{"formula": "RbNaZnS2", "sg": "C2/c", "xc": "r2SCAN+D3(BJ)-ATM", "conduction-band effective mass [m_0]": 0.28}
{"formula": "LuMoO4Br", "sg": "#2", "case": "uniaxial [001] strain of +1.6%, laterally clamped", "xc": "DFT (r2SCAN)", "calculated Eg (direct) [eV]": 2.535}
{"formula": "BaCu2SiS3Se", "sg": "#1", "case": "fixed BaCu2GeS3Se cell", "xc": "PET-MAD-S 1.6 (machine-learned potential)", "lowest zone-center optical phonon frequency (negative if imaginary) [cm-1]": 25.93}
{"formula": "Ga3AlN4", "sg": "#38", "case": "ε_[001] = +3%, uniaxial", "xc": "DFT (PBEsol)", "E_strain [meV/atom]": 5.423, "tension-positive uniaxial stress [GPa]": 5.464}
{"formula": "CaMg5Se6", "sg": "C2/m", "case": "+1% biaxial strain in the (100) plane", "xc": "hybrid DFT (HSE06)", "calculated bandgap [eV]": 2.92}
{"formula": "YSi2NbO8", "sg": "#119", "xc": "PET-OMat-S (machine-learned potential)", "lowest zone-center optical phonon frequency (negative if imaginary) [cm-1]": 124.6, "directionally averaged lattice thermal conductivity κL at 300 K [W m⁻¹ K⁻¹]": 11.07, "basal-plane (⊥ c) lattice thermal conductivity at T = 300 K [W m⁻¹ K⁻¹]": 9.827, "c-axis phonon thermal conductivity κph at T = 300 K [W m⁻¹ K⁻¹]": 13.56, "orientation-averaged phonon thermal conductivity at 300 K for isotopically pure material [W m⁻¹ K⁻¹]": 11.09}
{"formula": "Ag2AuTlTiTe4", "sg": "#111", "xc": "DFT (PBEsol)", "cell volume per atom [Å³/atom]": 31.8}
{"formula": "LaPd2Ga", "sg": "#166", "xc": "MACE-MPA-0 (machine-learned potential)", "heat of formation [eV per atom]": -0.84}
{"formula": "MgAlB4", "sg": "#191", "case": "1/1 superlattice", "xc": "DFT (PBEsol)", "density of states within about 0.4 eV of the Fermi energy [states/eV per atom]": 0.117, "isotropically averaged Drude plasma energy [eV]": 6.290, "unscreened plasma energy in the basal plane [eV]": 6.588, "Drude plasma energy ħω_p along the c axis [eV]": 5.648, "orientationally averaged ρλ figure of merit [10⁻¹⁶ Ω m²]": 14.31, "ρλ perpendicular to the c-axis [10⁻¹⁶ Ω m²]": 13.38}
{"formula": "ScTl2InCl6", "sg": "#146", "xc": "DFT-LDA", "calculated bandgap [eV]": 2.54}
{"formula": "Pd4Ni", "sg": "#69", "xc": "AM05", "magnetic moment [μ_B/atom]": 0.40}
{"formula": "Sr2TeBrCl", "sg": "#156", "xc": "r2SCAN+rVV10", "Sr2TeBr2–Sr2TeCl2 mixing energy (P-3m1 endmembers as reference) [meV/atom]": 5.961}
{"formula": "SrCaNb2N2O4", "sg": "#107", "xc": "PBEsol+DMFT", "calculated bandgap [eV]": 2.33}
{"formula": "Ac4N2Se3", "sg": "#12", "xc": "DFT (PBEsol)", "remark": "doubtful", "static dielectric constant κ": 21.3}
{"formula": "Ga3AlP2Sb2", "sg": "#160", "xc": "DFT (r2SCAN)", "lowest zone-center optical phonon frequency (negative if imaginary) [cm-1]": 43.16}
{"formula": "SnGe2Si5", "sg": "Pmm2", "xc": "GFN1-xTB (tight binding)", "remark": "without LO-TO splitting", "highest optical phonon frequency at Γ [cm-1]": 461}
{"formula": "zinc-blende boron monophosphide", "sg": "#216", "measured": "electron mobility = 120 cm²/(V s) (zincblende, 300 K, drift mobility), hole mobility = 500 cm²/(V s) (zincblende, 300 K, heavy holes)", "xc": "PBEsol on HSE06 bands+SOC", "300 K electron mobility averaged over x, y and z [cm2/V·s]": 1508, "orientation-averaged mobility of holes at 300 K [cm2/V·s]": 1109}
{"formula": "Cs2Li4AsSb", "sg": "#25", "xc": "r2SCAN+D4", "remark": "without LO-TO splitting", "highest optical phonon frequency at Γ [cm-1]": 440}
{"formula": "BaSr2As2", "sg": "#164", "xc": "DFT (r2SCAN)", "calculated bandgap [eV]": 1.76}
{"formula": "Cs2MoOF5", "sg": "I4mm", "xc": "r2SCAN+D3(BJ)-ATM", "heat of formation [eV per atom]": -2.92}
{"formula": "elemental iron", "sg": "#225", "measured": "Fe (Im-3m): bulk modulus = 170 GPa (isothermal)", "xc": "DFT-LDA", "remark": "doubtful", "bulk elastic modulus [GPa]": 344}
{"formula": "MgCd2Te3", "sg": "#6", "xc": "optB86b-vdW", "calculated bandgap [eV]": 1.08}
{"formula": "Zn3CdO2S2", "sg": "#5", "case": "+2% biaxial strain parallel to (001)", "xc": "hybrid DFT (HSE06)", "calculated bandgap [eV]": 2.06}
{"formula": "MgHf2O5", "sg": "Cmcm", "xc": "DFT (PBEsol)", "static dielectric constant κ": 12.2}
{"formula": "Li2CaSiSe4", "sg": "I-4", "xc": "PET-MAD-S 1.6 (machine-learned potential)", "heat of formation [eV per atom]": -1.26}
{"formula": "ZrSnSSe3", "sg": "#8", "xc": "r2SCAN+D3(BJ)", "calculated Eg (direct) [eV]": 1.292}
{"formula": "Cd3ZnSe2Te2", "sg": "R3m", "xc": "Stillinger-Weber (force field)", "C44 [GPa]": 21.99, "Poisson's ratio νH in the Hill approximation": 0.290, "longitudinal wave speed cL in a polycrystal [km s⁻¹]": 3.763, "transverse wave speed cT in a polycrystalline solid [km s⁻¹]": 2.048, "elastic Debye temperature θD [K]": 220.5}
{"formula": "LaInS2", "sg": "R-3m", "xc": "WC", "elastic Debye temperature θD [K]": 241.2}
{"formula": "KLi2VO4", "sg": "#121", "xc": "r2SCAN0", "cell volume per atom [Å³/atom]": 12.3}
{"formula": "PdNb2S4Se2", "sg": "#12", "xc": "rVV10", "density of states within about 0.2 eV of the Fermi energy [states/eV per atom]": 0.175, "Hill shear modulus [GPa]": 21.34, "Young's modulus (Voigt–Reuss–Hill average) [GPa]": 54.99, "Poisson's ratio νH in the Hill approximation": 0.289}
{"formula": "Si5C", "sg": "P3m1", "case": "+1.6% biaxial strain in the (0001) plane", "xc": "GFN1-xTB (tight binding)", "lowest zone-center optical phonon frequency (negative if imaginary) [cm-1]": 89.14}
{"formula": "MgCdZn4S6", "sg": "P3m1", "xc": "PET-OMAD-S (machine-learned potential)", "Hill shear modulus [GPa]": 25.93, "Young's modulus (Voigt–Reuss–Hill average) [GPa]": 69.09, "C11 [GPa]": 104.0, "C12 [GPa]": 52.93, "C13 [GPa]": 43.51, "C33 [GPa]": 130.3}